First-principles data

With DFT (r2SCAN), we obtain for a (010)-oriented surface of monoclinic Hf$_2$ZrTiN$_4$ (C2/m, no. 12) (thickness t = 6.3 Å) a work function φ of 3.2 eV. With DFT (r2SCAN), we obtain for a (100)-oriented surface of tetragonal TiMoC (I$\bar{4}$m2, no. 119) (thickness t = 4.2 Å) a work function φ of 3.9 eV.